compound, case, functional, remark, log10 of the uptake rate on Ru(0001) over that on Si3N4 (150 °C), log10 of the uptake rate on Ru(0001) over that on Si3N4 (250 °C), log10 of the uptake rate on Ru(0001) over that on Si3N4 (350 °C)
bare Ru(0001) versus amorphous Si3N4 with 4.3 NH2 and 4.3 NH per nm², "initial uptake of tetrakis(dimethylamido)titanium after the inhibitor (dimethylamino)trimethylsilane (100 Pa; a layer with a one-molecule gap in each cell wherever it stays), precursor at 10 Pa", transition-state theory on r2SCAN+rVV10 (no better than guessing on published processes), "this method missed its lab check on sticking probabilities; first steps on ideal surfaces, not a film's selectivity; one patch of a glass that a learned potential made; the slab has a lower form; this approach missed its lab check on selectivity; uptake on Ru(0001) may be too high", 3.3, 4.2, 4.8